Calculated properties

Within ωB97M-V//r2SCAN+rVV10, AlMe2Cl adsorbed on fluorinated wurtzite ZnO(0001), with 5.6 bridging F per nm² (coverage 0.92 per nm², intact) (remark: not checked against measurements; the slab has an unscreened polarization field; counts from the monomer, though the vapour can be largely dimers; at best metastable, as a reacted form is lower in r2SCAN+rVV10; a bond of the surface opens) is found to have an electronic adsorption energy ΔE_ads, exothermic negative of -2.49 eV.
HfCp(NMe2)3 adsorbed on α-cristobalite SiO2(101) with 4.9 Si-CH3 per nm² (coverage 0.61 per nm², intact) was studied in ωB97M-V//r2SCAN+rVV10 (remark: not checked against measurements), where its electronic adsorption energy ΔE_ads, exothermic negative equals -0.74 eV.
Within RPBE-D3//r2SCAN+rVV10, HfCl4 adsorbed on fluorinated anatase TiO2(101), with 5.2 terminal F and 5.2 bridging F per nm² (coverage 0.86 per nm², intact) (remark: not checked against measurements) is found to have an electronic adsorption energy ΔE_ads, exothermic negative of -0.36 eV.
Within rev-vdW-DF2//r2SCAN+rVV10, AlMe3 adsorbed on bare tetragonal SrTiO3(001), SrO-ended (coverage 0.83 per nm², intact) (remark: not checked against measurements; the real surface's reconstruction is left out; counts from the monomer, though the vapour can be largely dimers) is found to have an electronic adsorption energy ΔE_ads, exothermic negative of -2.81 eV.
Within HSE06-D3//r2SCAN+rVV10, HfCl₄ adsorbed on a bare AlN(10-10) slab (coverage 1.08 per nm², intact) (remark: not checked against measurements) is found to have an electronic adsorption energy ΔE_ads, exothermic negative of -5.66 eV.
NH₂ on a clean silicon (100) surface, p(2×2) reconstruction with asymmetric (buckled) dimers (coverage 0.85 per nm², intact) was studied in HSE06-D3//r2SCAN+rVV10 (remark: the same calculation in r2SCAN+rVV10 missed its lab check), where its electronic adsorption energy ΔE_ads, exothermic negative equals -3.72 eV.
I adatom on Rh(111) was studied in RPBE//rev-vdW-DF2 (remark: the same calculation in rev-vdW-DF2 missed its lab check), where its adsorbate binding energy (negative = attractive) equals -2.64 eV and its formation energy referenced to gas-phase HI and H₂ equals -1.61 eV.
Within optB88-vdW//rev-vdW-DF2, adsorbed CH₃CH(CH₃)OH on the Al-terminated γ-TiAl(110) surface (remark: the same calculation in rev-vdW-DF2 missed its lab check) is found to have an adsorbate binding energy (negative = attractive) of -0.91 eV and an energy of formation from CH₄(g), H₂O(g) and H₂(g) of 1.21 eV.